First-principles data

With r2SCAN+rVV10//rev-vdW-DF2, we obtain for RhH(CO)* → Rh(CO)* + H* on Rh(111) (remark: the same calculation in rev-vdW-DF2 missed its lab check; the slab's lower magnetic state isn't used) an Ea from the adsorbed reactant of 0.34 eV.
With rev-vdW-DF2, we obtain for Ti(C₂H₅)Cl₃(ads) → TiCl₃(ads) + C₂H₅(ads) on Al₃Ti(110) with Al termination (remark: this method missed its lab check) an Ea from the adsorbed reactant of 0.67 eV.
With optB88-vdW//rev-vdW-DF2, we obtain for the reaction CHNH2* → CHNH* + H* on Hf/N-terminated HfN(100) (remark: the same calculation in rev-vdW-DF2 missed its lab check) an Ea from the adsorbed reactant of 0.51 eV.
With rev-vdW-DF2, we obtain for Mo(NH₂)Cl₄_ads → MoCl₄_ads + NH₂_ads on Mo₂N(001) (β phase, Mo/N surface termination) (remark: this method missed its lab check) an Ea from the adsorbed reactant of 0.84 eV.
With r2SCAN+rVV10//rev-vdW-DF2, we obtain for the reaction CHNH2* → CHNH* + H* on Co/Si-terminated CoSi2(110) (remark: the same calculation in rev-vdW-DF2 missed its lab check) an Ea from the adsorbed reactant of 0.98 eV.
Calculations on the reaction Ir(acac)* → Ir(CH3C(O)CC(CH3)O)* + H* on Ir(211) (acac: acetylacetonate) with RPBE//rev-vdW-DF2 yield an Ea from the adsorbed reactant of 0.56 eV.
Calculations on RuO₃(OH)* → RuO₄* + H* on Ru(101̄5) with RPBE//rev-vdW-DF2 yield an Ea from the adsorbed reactant of 1.08 eV.
With rev-vdW-DF2, we obtain for the decomposition of surface-bound Al(N(CH₃)₂) to an adsorbed aluminum atom and adsorbed N(CH₃)₂ on the tungsten (110) surface (remark: this method missed its lab check) an Ea from the adsorbed reactant of 0.53 eV.
Calculations on the dissociation of adsorbed Ti(CH₃)₂ into adsorbed Ti(CH₃) and CH₃ on the Si-terminated C54 TiSi₂(111) surface with rev-vdW-DF2 (remark: this method missed its lab check; the saddle is mainly another motion than the bond's breaking) yield an Ea from the adsorbed reactant of 0.52 eV.
Calculations on H₂O* dissociation to OH* + H* over the hexagonal MoSi₂(101̄1) surface with Si termination with rev-vdW-DF2 (remark: this method missed its lab check) yield an Ea from the adsorbed reactant of 0.40 eV and a transition-state energy referenced to the vapor-phase reactant of -0.01 eV.
With RPBE//rev-vdW-DF2, we obtain for the elementary step HBr* → Br* + H* on the Al-terminated (110) surface of γ-phase TiAl an Ea from the adsorbed reactant of 0.06 eV and a transition-state energy referenced to the vapor-phase reactant of 0.04 eV.
With optB88-vdW//rev-vdW-DF2, we obtain for dissociation of adsorbed HCHO into adsorbed CH₂ and an adsorbed O atom on Ni-terminated δ-Ni₂Si(100) (axes b < a < c) (remark: the same calculation in rev-vdW-DF2 missed its lab check) an Ea from the adsorbed reactant of 0.65 eV and a transition-state energy referenced to the vapor-phase reactant of -0.44 eV.
Calculations on the reaction CHCC* → CCC* + H* on Ni/Si-terminated NiSi(111) with r2SCAN+rVV10//rev-vdW-DF2 (remark: the same calculation in rev-vdW-DF2 missed its lab check) yield an Ea from the adsorbed reactant of 1.81 eV.
Calculations on CH₃C(CH₂)(CH₃)N(ads) → CH₃C(CH₂)CH₃(ads) + N(ads) on Al-terminated Al₃Ta(110) with RPBE//rev-vdW-DF2 yield an Ea from the adsorbed reactant of 0.60 eV.
With r2SCAN+rVV10//rev-vdW-DF2, we obtain for the surface reaction cyclo[C(C)CHCHCHCH](a) → CHCHCHCHCC(a) on the Mo(110) facet (remark: the same calculation in rev-vdW-DF2 missed its lab check) an Ea from the adsorbed reactant of 0.42 eV.
Calculations on the reaction SiH3SiH2SiH2* → SiH3SiH2* + SiH2* on Ru/Si-terminated CsCl-type RuSi(110) with optB88-vdW//rev-vdW-DF2 (remark: the same calculation in rev-vdW-DF2 missed its lab check; an adsorbate has partly split; the barrier may be too low, as DFT didn't follow the whole path) yield an Ea from the adsorbed reactant of 0.76 eV.
Calculations on the reaction Ta(NH)Br2* → Ta(NH)Br* + Br* on N-terminated ε-TaN(10-11) with optB88-vdW//rev-vdW-DF2 (remark: the same calculation in rev-vdW-DF2 missed its lab check; the saddle is mainly another motion than the bond's breaking) yield an Ea from the adsorbed reactant of 0.48 eV.
With rev-vdW-DF2, we obtain for the reaction CH3CHC* → CH2CHC* + H* on Si-terminated Mo3Si(110) (remark: this method missed its lab check) an Ea from the adsorbed reactant of 1.09 eV.
With optB88-vdW//rev-vdW-DF2, we obtain for the reaction SiHI* → SiI* + H* on Si-terminated TiSi(210) (axes b < c < a) (remark: the same calculation in rev-vdW-DF2 missed its lab check) an Ea from the adsorbed reactant of 0.47 eV.
With RPBE//rev-vdW-DF2, we obtain for the reaction CHCCHCHCHC* → CHCCH* + CHCHC* on Si-terminated IrSi(011) (axes b < a < c) an Ea from the adsorbed reactant of 1.55 eV.
Calculations on the reaction AlH3(N(CH3)3)* → AlH2(N(CH3)3)* + H* on Al/Sc-terminated Al3Sc(111) precovered with 16.4 Al per nm² (slab cell with a surface area of 1.16 nm²) with r2SCAN+rVV10//rev-vdW-DF2 (remark: the same calculation in rev-vdW-DF2 missed its lab check on clean surfaces' barriers; the surface itself rearranges; the barrier may be too high, as the path starts above the reactants' lowest state) yield an Ea from the adsorbed reactant of 0.46 eV.
Calculations on cyclo[CH₂CH₂CHCHCH]* → CpH* + H* on Si-terminated NbSi₂(101̄2) with rev-vdW-DF2 (remark: this method missed its lab check; the surface itself rearranges; the barrier may be far too high, as the path may not begin at the reactant's lowest pose) yield an Ea from the adsorbed reactant of 1.36 eV.
Calculations on the reaction Al(CH3CH(CH2)CH3)2(hfac)* → Al(CH3CH(CH2)CH3)(hfac)* + CH3CH(CH2)CH3* on Al-terminated θ-CuAl2(001) (hfac: hexafluoroacetylacetonate) with rev-vdW-DF2 (remark: this method missed its lab check; further bonds break past the saddle) yield an Ea from the adsorbed reactant of 0.56 eV and a transition-state energy referenced to the vapor-phase reactant of -2.13 eV.
With RPBE//rev-vdW-DF2, we obtain for the reaction Co(iPr-amd)2* → Co(iPr-amd)* + iPr-amd* on Al/Co-terminated CoAl(110) (iPr-amd: N,N'-diisopropylacetamidinate) (remark: the program warned about an electronic state; the saddle has no imaginary mode on a rigid slab; may be bound too weakly, as this method favours another spin; DFT didn't follow the whole path; the reactant is unbound in this method, so this means little) an Ea from the adsorbed reactant of 1.41 eV.
With rev-vdW-DF2, we obtain for the reaction SiC* → C* + Si* on Al-terminated RuAl(100) (remark: this method missed its lab check) an Ea from the adsorbed reactant of 0.97 eV.
Calculations on SiH₃N(C(CH₃)(NCH(CH₃)₂))(CH(CH₃)₂)* → SiH₂N(C(CH₃)(NCH(CH₃)₂))(CH(CH₃)₂)* + H* on the Co/Si-terminated CoSi(100) surface with r2SCAN+rVV10//rev-vdW-DF2 (remark: the same calculation in rev-vdW-DF2 missed its lab check; it probably has a faster way to split; the slab's lower magnetic state isn't used) yield an Ea from the adsorbed reactant of 0.59 eV and a transition-state energy referenced to the vapor-phase reactant of -2.27 eV.
With rev-vdW-DF2, we obtain for the elementary step CH₂CH* → CH₂* + CH* on Si-terminated RhSi(011) in the MnP structure (b < a < c setting) (remark: this method missed its lab check) an Ea from the adsorbed reactant of 1.56 eV.
With RPBE//rev-vdW-DF2, we obtain for the reaction chain-C6* → CCCCC* + C* on Si-terminated tetragonal WSi2(112) (chain-C6: a chain of bare carbon atoms) (remark: the surface itself rearranges; only an estimate, as no saddle converged) an Ea from the adsorbed reactant of 1.87 eV.
Calculations on breakdown of Al(CH₃)₃ already adsorbed on copper (111) into Al(CH₃)₂* and CH₃* with RPBE//rev-vdW-DF2 (remark: only an estimate, as no saddle converged; the reactant is unbound in this method, so this means little) yield an Ea from the adsorbed reactant of 0.25 eV.
With r2SCAN+rVV10//rev-vdW-DF2, we obtain for HCOOH* → CHOH* + O* on Ni(111) (remark: the same calculation in rev-vdW-DF2 missed its lab check) an Ea from the adsorbed reactant of 1.02 eV and a transition-state energy referenced to the vapor-phase reactant of 0.18 eV.